When Rb₃Sn₂Br₄Cl₃ (Imm2) is calculated with r²SCAN+rVV10 shifted to the HSE06 gap, the refractive index na at 589 nm is 2.40, the n (E ∥ b, λ = 589 nm) is 2.08 and the refractive index at 589 nm for light polarized along c is 2.35.
When Fe₂Ni₃ intermetallic (C2/m) is calculated with r²SCAN, the maximum ρλ over the transport axes is 11.1 ×10⁻¹⁶ Ω m² and the transport spin polarisation is 77 %.